Relaxed structures from a DFT study of a Si dangling bond (backed by three Si) near the interface of Al2O3 on Si(001)

They can include metastable forms and reference structures, such as a clean host or a free molecule. Learned potentials proposed many of the starting structures, and made any amorphous part.

A reaction's end (Al54ClH4O93Si104, net moment 1 μB), relaxed in r2SCAN:
256
Lattice="10.8885 0 0 0 10.8885 0 0.0498 0.3116 31.9149" pbc="T T T"
O 1.425 4.227 0.084
O 3.994 7.097 0.141
H 10.437 8.598 0.394
Si 8.364 2.588 0.547
Si 0.222 5.298 0.545
Si 5.067 5.922 0.545
Si 5.91 10.489 0.535
Si 10.705 0.47 0.648
Si 2.543 3.176 0.726
Si 7.583 8.792 0.714
Si 2.997 8.253 0.751
Si 9.718 9.401 1.48
Si 6.862 1.345 1.852
Si 9.536 4.176 1.886
Si 1.364 6.944 1.863
Si 6.746 6.956 1.893
Si 1.403 1.553 1.988
Si 4.092 4.33 2
Si 4.255 9.685 2.039
Si 5.503 2.838 3.179
Si 8.179 5.587 3.191
Si 0.012 8.297 3.235
Si 2.796 0.157 3.271
Si 10.862 2.859 3.336
Si 2.695 5.636 3.34
Si 8.147 0.125 3.378
Si 5.49 8.269 3.408
Si 4.133 1.533 4.619
Si 6.835 4.213 4.574
Si 9.525 6.949 4.6
Si 1.384 9.675 4.592
Si 9.541 1.478 4.684
Si 1.357 4.235 4.668
Si 4.071 6.947 4.708
Si 6.852 9.624 4.732
Si 0.041 0.125 5.995
Si 5.463 0.155 6.012
Si 2.748 2.869 5.991
Si 8.171 2.876 5.996
Si 5.47 5.558 5.979
Si 10.887 5.604 5.999
Si 2.717 8.329 6.012
Si 8.218 8.276 6.047
Si 4.11 4.221 7.347
Si 1.391 1.495 7.357
Si 6.829 1.511 7.373
Si 9.539 4.232 7.36
Si 6.822 6.915 7.367
Si 1.371 6.958 7.369
Si 4.088 9.676 7.367
Si 9.582 9.664 7.367
Si 2.733 0.135 8.732
Si 8.213 0.14 8.714
Si 0.014 2.857 8.71
Si 5.458 2.878 8.717
Si 2.756 5.586 8.704
Si 8.189 5.579 8.735
Si 0.032 8.32 8.736
Si 5.46 8.301 8.711
Si 4.102 1.504 10.055
Si 9.553 1.499 10.108
Si 1.383 4.226 10.052
Si 6.83 4.219 10.089
Si 4.115 6.933 10.089
Si 9.546 6.973 10.073
Si 1.376 9.668 10.116
Si 6.846 9.661 10.061
Si 5.503 0.172 11.385
Si 2.727 2.843 11.403
Si 0.026 5.609 11.391
Si 2.743 8.286 11.443
Si 10.9 0.133 11.496
Si 8.16 2.849 11.461
Si 5.518 5.605 11.46
Si 8.192 8.314 11.458
Si 4.144 4.17 12.71
Si 9.523 4.285 12.728
Si 4.165 9.68 12.692
Si 1.388 1.513 12.826
Si 1.363 6.927 12.804
Si 6.814 1.474 12.857
Si 6.886 6.96 12.873
Si 9.503 9.673 12.872
Si 2.807 5.513 14.024
Si 10.829 2.937 14.075
Si 5.512 8.418 14.12
Si 2.837 10.984 14.078
Si 5.431 2.855 14.181
Si 8.256 5.566 14.247
Si 10.859 8.27 14.189
Si 8.135 0.139 14.297
Si 4.131 6.969 15.274
Si 1.428 4.187 15.381
Si 1.415 9.673 15.389
Si 9.484 1.655 15.537
Si 6.806 4.191 15.55
Si 4.086 1.463 15.573
Si 9.581 6.935 15.707
Si 6.75 9.675 15.738
Si 0.442 0.604 16.439
Si 2.15 2.28 16.585
Si 2.658 8.139 16.631
Si 5.665 5.898 16.659
Si 0.507 5.803 16.775
Si 7.956 8.091 17.047
Si 5.58 0.428 17.111
Si 7.94 2.73 17.052
O 1.56 7.017 17.183
O 6.836 6.89 17.309
O 6.954 1.384 17.52
H 4.861 5.358 17.771
O 3.597 8.726 17.794
H 0.125 0.315 17.865
O 2.212 2.357 18.246
O 0.426 5.032 18.217
O 8.507 8.751 18.41
O 8.277 3.362 18.475
O 5.185 0.376 18.747
Al 1.624 0.86 19.296
Al 1.083 3.634 19.255
O 1.523 10.035 19.271
Al 7.024 0.895 19.419
Al 3.751 8.282 19.455
O 8.787 0.622 19.602
O 2.528 4.685 19.572
O 5.455 7.643 19.579
O 0.351 2.062 19.678
O 5.451 4.713 19.82
Al 1.185 6.059 19.75
O 7.943 5.637 19.854
Al 8.655 9.649 19.94
Al 6.281 6.183 20.009
O 2.27 7.484 20.003
Al 7.63 3.799 20.147
O 10.712 7.216 20.087
O 6.588 2.308 20.32
O 6.914 10.177 20.329
Al 4.443 0.207 20.435
Al 0.877 8.792 20.35
O 2.901 1.055 20.52
Al 9.837 1.619 20.625
Al 3.93 4.441 20.562
O 0.322 4.687 20.59
Al 9.14 6.653 20.701
O 4.296 9.399 20.719
O 10.192 9.644 20.793
Al 6.044 8.708 20.985
O 8.103 8.128 21.092
O 9.08 3.153 21.154
O 4.153 3.05 21.617
O 6.121 6.657 21.762
O 5.237 0.745 21.934
O 10.632 0.948 22.034
O 6.945 4.08 22.047
O 3.429 5.511 21.989
Al 2.839 1.92 22.064
Al 5.866 2.517 22.067
Al 10.458 4.458 22.15
O 1.4 9.23 22.101
O 9.105 5.708 22.227
O 1.555 3.127 22.387
Al 10.662 10.052 22.508
Al 4.672 6.486 22.737
O 6.245 9.153 22.747
O 7.385 1.688 22.903
Al 8.233 8.464 22.897
Al 6.693 10.946 22.906
Al 8.346 3.137 22.964
Al 2.198 4.664 22.972
O 0.743 5.622 23.059
Al 7.247 5.595 23.096
O 10.023 8.32 23.171
O 8.385 10.242 23.235
O 2.197 0.896 23.326
O 4.006 7.981 23.251
O 10.091 3.184 23.437
Al 2.454 8.789 23.396
Al 0.45 1.821 23.505
Al 0.041 7.012 23.949
O 5.312 2.754 23.958
O 5.513 5.59 23.966
O 7.681 7.163 23.958
O 10.777 10.843 24.237
O 7.974 4.363 24.301
Al 5.008 9.194 24.272
O 3.018 4.166 24.432
O 5.765 10.846 24.502
O 1.495 7.86 24.562
Al 4.784 4.231 24.703
O 3.231 9.771 24.718
Al 9.16 10.513 24.828
Al 2.176 0.459 25.081
Al 5.107 1.444 25.083
O 1.067 2.076 25.287
O 10.272 6.177 25.355
Al 8.89 5.079 25.589
O 5.732 8.304 25.634
O 3.475 1.591 25.677
Al 7.426 7.699 25.653
O 8.585 9.071 25.675
Al 2.347 3.172 25.842
O 8.574 0.632 26.179
Al 2.042 8.465 26.182
O 7.731 6.101 26.439
O 1.474 10.244 26.43
O 4.537 4.379 26.478
O 5.905 2.048 26.553
O 1.871 4.917 26.583
O 3.506 7.461 26.747
O 9.896 4.239 26.803
Al 0.289 5.776 26.923
Al 3.425 5.73 27.048
Al 7.376 1.393 27.177
O 0.842 7.542 27.157
Al 8.257 9.782 27.344
Al 5.22 8.136 27.411
O 7.286 8.302 27.619
O 2.794 2.904 27.709
Al 4.77 2.898 27.675
Al 0.451 10.882 27.739
O 9.969 9.749 27.928
Al 9.696 2.996 27.983
O 7.986 2.67 28.175
Al 7.644 6.61 28.166
O 7.079 10.909 28.216
O 10.656 1.547 28.316
O 5.694 6.577 28.274
Al 10.672 8.156 28.445
O 4.72 9.447 28.383
O 9.495 6.874 28.454
O 0.543 5.249 28.685
O 4.48 1.381 28.774
Al 1.944 4.224 28.8
O 3.354 5.307 28.827
Al 2.75 1.57 28.94
O 1.843 10.972 28.929
O 5.638 3.812 28.953
Al 5.488 10.77 29.136
O 7.994 5.254 29.301
Al 5.03 5.432 29.416
Al 7.319 3.665 29.529
Al 9.847 5.433 29.611
O 9.922 3.533 29.676
O 0.621 8.614 29.827
O 1.689 2.743 29.857
Al 10.902 2.117 30.148
Al 1.421 9.974 30.371
Cl 7.901 8.564 30.61
O 5.655 10.962 30.873
O 0.442 0.505 31.003
O 5.503 5.568 31.052
O 7.534 3.177 31.156
O 10.314 6.028 31.17
O 2.587 9.628 31.549
H 3.396 2.845 31.565
O 9.782 2.009 31.889

A reaction's end (Al54ClH4O93Si104, net moment 1 μB), relaxed in r2SCAN:
256
Lattice="10.8885 0 0 0 10.8885 0 0.0498 0.3116 31.9149" pbc="T T T"
O 1.445 4.248 0.029
O 4.054 7.11 0.091
Si 8.375 2.587 0.527
Si 0.231 5.3 0.519
Si 5.096 5.917 0.535
Si 10.702 0.453 0.682
Si 2.55 3.197 0.704
Si 3.036 8.254 0.687
Si 6.011 10.453 0.694
Si 7.707 8.791 0.883
Si 1.376 6.971 1.795
Si 6.893 1.402 1.88
Si 9.558 4.168 1.867
Si 6.769 6.932 1.905
Si 9.542 9.739 1.936
Si 1.413 1.567 1.966
Si 4.09 4.353 1.99
Si 4.252 9.667 2.034
Si 5.49 2.862 3.173
Si 8.211 5.577 3.186
Si 0.043 8.307 3.191
Si 2.815 0.182 3.251
Si 10.88 2.866 3.324
Si 2.694 5.674 3.314
Si 8.207 0.152 3.373
Si 5.518 8.274 3.408
Si 4.144 1.546 4.622
Si 6.85 4.218 4.568
Si 9.554 6.96 4.582
Si 1.411 9.679 4.571
Si 9.567 1.519 4.713
Si 1.369 4.258 4.652
Si 4.08 6.956 4.706
Si 6.87 9.659 4.726
Si 0.064 0.133 5.984
Si 5.472 0.169 6.013
Si 2.759 2.885 5.979
Si 8.186 2.893 6.006
Si 0.011 5.619 5.993
Si 5.482 5.564 5.967
Si 2.735 8.343 6.007
Si 8.237 8.287 6.025
Si 1.408 1.505 7.345
Si 4.125 4.228 7.338
Si 6.841 6.926 7.347
Si 6.841 1.522 7.373
Si 9.554 4.249 7.358
Si 1.386 6.969 7.359
Si 4.102 9.691 7.362
Si 9.598 9.671 7.354
Si 2.748 0.146 8.725
Si 8.229 0.147 8.702
Si 0.025 2.86 8.698
Si 5.468 2.885 8.714
Si 2.771 5.594 8.692
Si 8.201 5.594 8.727
Si 0.044 8.326 8.727
Si 5.475 8.306 8.696
Si 1.396 4.23 10.042
Si 6.86 9.666 10.049
Si 4.115 1.511 10.054
Si 9.565 1.504 10.102
Si 6.843 4.229 10.081
Si 4.129 6.939 10.079
Si 9.558 6.983 10.068
Si 1.387 9.677 10.108
Si 5.516 0.175 11.375
Si 2.736 2.848 11.396
Si 0.037 5.612 11.38
Si 2.754 8.292 11.43
Si 0.02 0.137 11.487
Si 8.171 2.853 11.45
Si 5.528 5.61 11.451
Si 8.202 8.319 11.45
Si 4.156 4.173 12.701
Si 9.534 4.287 12.718
Si 4.176 9.682 12.681
Si 1.397 1.516 12.818
Si 6.827 1.477 12.847
Si 1.374 6.93 12.791
Si 6.896 6.962 12.864
Si 9.513 9.677 12.864
Si 2.816 5.515 14.014
Si 10.837 2.938 14.068
Si 5.519 8.416 14.111
Si 2.847 10.984 14.069
Si 5.442 2.855 14.172
Si 8.265 5.566 14.239
Si 10.868 8.27 14.179
Si 8.145 0.141 14.29
Si 4.139 6.967 15.268
Si 1.438 4.188 15.372
Si 1.426 9.669 15.38
Si 9.493 1.654 15.533
Si 6.816 4.189 15.544
Si 4.095 1.463 15.564
Si 9.589 6.933 15.699
Si 6.759 9.671 15.727
Si 0.457 0.604 16.425
Si 2.159 2.28 16.573
Si 2.664 8.133 16.625
Si 5.674 5.896 16.653
Si 0.514 5.799 16.767
Si 7.946 2.724 17.045
Si 7.962 8.087 17.038
Si 5.585 0.42 17.096
O 1.567 7.011 17.186
O 6.84 6.89 17.313
O 6.958 1.377 17.515
H 4.872 5.358 17.769
O 3.597 8.72 17.795
H 0.15 0.322 17.858
O 2.206 2.351 18.239
O 0.431 5.026 18.213
O 8.508 8.743 18.408
O 8.276 3.343 18.478
O 5.191 0.365 18.739
Al 1.084 3.619 19.243
Al 1.62 0.846 19.277
O 1.519 10.021 19.276
Al 7.023 0.885 19.403
Al 3.74 8.271 19.453
O 8.786 0.609 19.599
O 2.528 4.669 19.572
O 5.442 7.623 19.59
O 0.353 2.049 19.683
Al 1.181 6.043 19.738
O 5.455 4.687 19.825
O 7.937 5.619 19.851
Al 8.652 9.639 19.932
Al 6.275 6.165 20.006
O 2.264 7.469 20.005
Al 7.617 3.781 20.139
O 10.706 7.2 20.084
O 6.583 2.286 20.323
Al 0.871 8.774 20.343
O 6.911 10.17 20.331
Al 4.444 0.199 20.42
O 2.901 1.044 20.506
Al 9.834 1.606 20.619
Al 3.928 4.421 20.559
O 0.32 4.67 20.584
Al 9.132 6.639 20.69
O 4.291 9.393 20.712
O 10.185 9.626 20.794
Al 6.035 8.705 20.973
O 8.092 8.112 21.084
O 9.074 3.139 21.154
O 4.15 3.035 21.626
O 6.121 6.621 21.767
O 5.224 0.728 21.937
O 10.615 0.932 22.04
O 3.422 5.49 21.99
Al 2.838 1.895 22.057
Al 5.861 2.495 22.065
O 6.936 4.054 22.052
Al 10.441 4.442 22.134
O 1.394 9.21 22.099
O 9.096 5.696 22.222
O 1.548 3.099 22.385
Al 10.664 10.034 22.502
Al 4.667 6.462 22.733
O 6.232 9.134 22.742
O 7.375 1.667 22.911
Al 8.225 8.443 22.883
Al 6.68 10.928 22.906
Al 8.338 3.116 22.961
Al 2.187 4.64 22.963
O 0.731 5.597 23.054
Al 7.236 5.574 23.084
O 3.996 7.959 23.247
O 10.014 8.302 23.169
O 8.369 10.218 23.242
O 2.194 0.878 23.326
O 10.083 3.174 23.434
Al 2.441 8.759 23.393
Al 0.448 1.821 23.488
Al 10.916 6.986 23.938
O 7.674 7.142 23.946
O 5.302 2.726 23.977
O 5.5 5.57 23.973
O 10.785 10.804 24.238
O 7.964 4.345 24.3
Al 4.996 9.17 24.261
O 3.004 4.135 24.426
O 5.743 10.822 24.504
O 1.481 7.83 24.558
Al 4.766 4.209 24.699
O 3.208 9.737 24.728
Al 9.165 10.475 24.819
Al 2.135 0.431 25.075
Al 5.067 1.412 25.086
O 1.041 2.057 25.284
O 10.262 6.162 25.353
Al 8.884 5.061 25.582
Al 7.421 7.671 25.632
O 5.728 8.275 25.622
O 3.439 1.561 25.694
O 8.583 9.036 25.676
Al 2.323 3.151 25.839
O 8.57 0.594 26.172
Al 2.032 8.442 26.17
O 7.724 6.087 26.434
O 1.45 10.218 26.432
O 4.517 4.348 26.48
O 5.855 1.987 26.584
O 1.854 4.888 26.563
O 3.495 7.418 26.731
O 9.889 4.221 26.798
Al 0.284 5.751 26.915
Al 3.397 5.692 27.049
Al 7.372 1.378 27.147
O 0.841 7.518 27.164
Al 8.255 9.751 27.329
Al 5.196 8.085 27.376
O 7.268 8.291 27.64
O 2.782 2.884 27.739
Al 4.737 2.889 27.683
Al 0.427 10.857 27.738
O 9.956 9.717 27.939
Al 9.692 2.975 27.976
O 7.974 2.656 28.144
Al 7.636 6.595 28.158
O 7.053 10.889 28.187
O 10.624 1.513 28.327
O 5.679 6.554 28.268
O 4.665 9.421 28.307
O 9.483 6.858 28.455
Al 10.674 8.127 28.457
O 0.536 5.227 28.681
O 3.341 5.279 28.835
O 4.444 1.359 28.857
Al 1.925 4.202 28.861
O 1.817 10.946 28.925
Al 2.7 1.554 28.964
O 5.626 3.785 28.951
Al 5.429 10.761 28.985
O 7.977 5.241 29.293
Al 5.023 5.409 29.418
Al 7.316 3.646 29.512
Al 9.832 5.41 29.603
O 9.901 3.516 29.663
O 1.639 2.704 29.88
O 0.606 8.578 29.855
Al 10.845 2.077 30.179
Al 1.417 9.946 30.369
H 6.76 10.119 30.631
Cl 8.182 8.669 30.724
O 5.971 10.704 30.778
O 0.413 0.431 31.029
O 5.53 5.549 31.042
O 7.534 3.123 31.124
O 10.3 6.018 31.152
O 2.686 9.622 31.446
H 3.413 2.88 31.536
O 9.786 1.983 31.845

A reaction's end (Al54ClH4O93Si104, net moment 1 μB), relaxed in r2SCAN:
256
Lattice="10.8885 0 0 0 10.8885 0 0.0498 0.3116 31.9149" pbc="T T T"
O 1.458 4.244 0.045
H 7.916 10.399 0.02
O 4.022 7.113 0.103
Si 8.373 2.587 0.531
Si 0.235 5.291 0.511
Si 5.108 5.952 0.514
Si 5.882 10.523 0.526
Si 7.738 8.924 0.64
Si 10.713 0.453 0.671
Si 2.58 3.201 0.7
Si 3.013 8.255 0.714
Si 6.849 1.384 1.838
Si 1.368 6.955 1.809
Si 6.789 7.026 1.837
Si 9.548 4.183 1.863
Si 9.556 9.699 1.897
Si 1.432 1.57 1.956
Si 4.117 4.368 1.982
Si 4.243 9.68 2.032
Si 8.19 5.618 3.148
Si 5.507 2.864 3.166
Si 0.044 8.303 3.204
Si 8.188 0.132 3.314
Si 2.807 0.176 3.26
Si 10.882 2.872 3.309
Si 2.703 5.666 3.309
Si 5.52 8.288 3.378
Si 6.852 4.24 4.547
Si 4.146 1.552 4.605
Si 1.373 4.254 4.639
Si 9.545 6.958 4.571
Si 1.405 9.681 4.577
Si 9.55 1.506 4.661
Si 4.091 6.969 4.678
Si 6.872 9.657 4.701
Si 0.047 0.137 5.966
Si 5.484 0.171 5.989
Si 2.758 2.886 5.969
Si 8.187 2.898 5.971
Si 0.014 5.616 5.975
Si 5.482 5.575 5.952
Si 2.744 8.346 5.994
Si 8.233 8.294 6.011
Si 1.399 1.507 7.33
Si 4.123 4.237 7.325
Si 9.554 4.246 7.339
Si 6.837 6.933 7.337
Si 1.388 6.973 7.344
Si 4.111 9.694 7.347
Si 9.592 9.677 7.344
Si 6.844 1.532 7.352
Si 2.746 0.149 8.707
Si 8.224 0.154 8.692
Si 0.025 2.866 8.688
Si 5.47 2.893 8.696
Si 2.769 5.599 8.683
Si 8.201 5.594 8.71
Si 0.045 8.333 8.711
Si 5.478 8.314 8.69
Si 4.114 1.518 10.034
Si 1.396 4.236 10.03
Si 9.559 6.986 10.05
Si 6.86 9.674 10.042
Si 9.565 1.509 10.088
Si 6.842 4.233 10.067
Si 4.129 6.946 10.067
Si 1.389 9.681 10.092
Si 5.513 0.183 11.364
Si 2.738 2.853 11.384
Si 8.17 2.86 11.44
Si 0.036 5.618 11.37
Si 5.529 5.615 11.44
Si 2.754 8.297 11.421
Si 8.205 8.324 11.438
Si 0.023 0.142 11.475
Si 4.156 4.178 12.692
Si 9.534 4.293 12.709
Si 4.176 9.689 12.673
Si 1.398 1.522 12.807
Si 6.824 1.484 12.837
Si 1.374 6.935 12.783
Si 6.897 6.968 12.854
Si 9.516 9.681 12.853
Si 2.815 5.519 14.007
Si 10.838 2.943 14.057
Si 5.522 8.423 14.101
Si 2.846 10.991 14.061
Si 5.441 2.861 14.166
Si 8.265 5.571 14.23
Si 10.87 8.275 14.17
Si 8.144 0.146 14.277
Si 4.141 6.974 15.257
Si 1.438 4.19 15.366
Si 1.427 9.676 15.372
Si 9.492 1.659 15.521
Si 6.817 4.193 15.536
Si 4.095 1.469 15.558
Si 9.591 6.938 15.689
Si 6.76 9.679 15.719
Si 0.451 0.606 16.419
Si 2.156 2.281 16.571
Si 5.675 5.902 16.643
Si 2.666 8.139 16.617
Si 0.514 5.803 16.76
Si 7.947 2.727 17.041
Si 7.965 8.094 17.029
Si 5.586 0.427 17.095
O 1.568 7.017 17.164
O 6.843 6.897 17.289
O 6.96 1.381 17.507
H 0.134 0.316 17.845
H 4.874 5.363 17.759
O 3.599 8.721 17.787
O 2.207 2.351 18.233
O 0.43 5.031 18.203
O 8.512 8.748 18.396
O 8.283 3.351 18.468
O 5.189 0.368 18.731
Al 1.076 3.625 19.244
Al 1.621 0.85 19.283
O 1.511 10.026 19.264
Al 7.025 0.884 19.406
Al 3.748 8.267 19.446
O 8.787 0.609 19.594
O 2.521 4.673 19.569
O 5.45 7.624 19.575
O 0.349 2.051 19.669
Al 1.179 6.048 19.744
O 5.44 4.697 19.811
O 7.935 5.621 19.847
Al 8.652 9.636 19.931
Al 6.272 6.163 20.01
O 2.264 7.473 19.992
Al 7.63 3.782 20.14
O 10.706 7.204 20.081
O 6.586 2.294 20.309
Al 0.871 8.781 20.343
O 6.911 10.164 20.318
Al 4.443 11.085 20.42
O 2.9 1.042 20.507
Al 9.837 1.603 20.618
Al 3.922 4.426 20.557
O 0.308 4.675 20.576
Al 9.135 6.636 20.693
O 4.294 9.389 20.704
O 10.184 9.629 20.791
Al 6.04 8.697 20.973
O 9.078 3.136 21.148
O 8.095 8.112 21.081
O 4.149 3.035 21.614
O 6.114 6.633 21.762
O 5.233 0.73 21.924
O 10.63 0.931 22.029
O 6.94 4.06 22.039
O 3.421 5.495 21.984
Al 2.833 1.903 22.056
Al 5.862 2.499 22.059
Al 10.451 4.44 22.139
O 1.395 9.215 22.096
O 9.098 5.691 22.219
O 1.545 3.109 22.371
Al 10.657 10.035 22.505
Al 4.665 6.466 22.735
O 6.237 9.136 22.736
O 7.381 1.669 22.894
Al 8.226 8.445 22.887
Al 6.685 10.929 22.9
Al 8.341 3.117 22.957
Al 2.19 4.643 22.962
O 0.735 5.603 23.051
Al 7.239 5.575 23.089
O 3.998 7.964 23.246
O 10.016 8.302 23.166
O 8.374 10.221 23.236
O 2.196 0.884 23.325
O 10.086 3.167 23.431
Al 2.446 8.772 23.393
Al 0.444 1.806 23.499
Al 10.922 6.991 23.944
O 7.672 7.145 23.947
O 5.309 2.73 23.957
O 5.504 5.567 23.965
O 10.768 10.823 24.233
O 7.97 4.343 24.291
Al 5.002 9.175 24.265
O 3.012 4.131 24.413
O 5.755 10.827 24.495
O 1.485 7.842 24.559
Al 4.771 4.206 24.697
O 3.224 9.752 24.717
Al 9.154 10.485 24.827
Al 2.17 0.445 25.079
Al 5.096 1.422 25.081
O 1.059 2.058 25.283
O 10.264 6.16 25.352
Al 8.888 5.054 25.579
Al 7.42 7.674 25.642
O 5.727 8.283 25.627
O 3.467 1.577 25.69
O 8.581 9.044 25.677
Al 2.33 3.166 25.84
O 8.572 0.599 26.186
Al 2.037 8.441 26.177
O 7.719 6.072 26.421
O 1.464 10.223 26.422
O 4.507 4.339 26.474
O 1.858 4.91 26.537
O 5.895 2.014 26.556
O 3.5 7.429 26.74
O 9.889 4.211 26.795
Al 0.284 5.752 26.92
Al 3.398 5.698 27.047
Al 7.366 1.358 27.176
O 0.846 7.521 27.167
Al 8.251 9.747 27.349
Al 5.208 8.1 27.398
O 7.279 8.268 27.619
O 2.755 2.885 27.727
Al 4.744 2.861 27.669
Al 0.431 10.852 27.724
O 9.963 9.71 27.935
Al 9.693 2.964 27.971
Al 7.637 6.573 28.147
O 7.981 2.64 28.164
O 7.066 10.876 28.219
O 10.64 1.51 28.317
O 5.684 6.539 28.254
O 9.503 6.823 28.419
O 4.706 9.41 28.371
Al 10.668 8.118 28.456
O 0.549 5.204 28.677
O 4.452 1.344 28.764
O 3.34 5.274 28.831
Al 2.722 1.528 28.939
O 5.623 3.774 28.946
Al 1.937 4.179 28.863
O 1.812 10.929 28.925
Al 5.466 10.736 29.123
O 7.987 5.222 29.281
Al 5.023 5.401 29.403
Al 7.309 3.634 29.51
Al 9.841 5.391 29.589
O 9.918 3.499 29.664
O 1.669 2.68 29.891
O 0.588 8.558 29.866
Al 10.868 2.068 30.16
Al 1.395 9.933 30.362
Cl 8.032 8.416 30.633
O 5.618 10.917 30.865
O 0.388 0.427 31.017
O 5.516 5.559 31.032
O 7.545 3.15 31.133
O 10.315 6 31.139
H 3.443 2.884 31.537
O 2.595 9.629 31.516
O 9.806 2.005 31.89
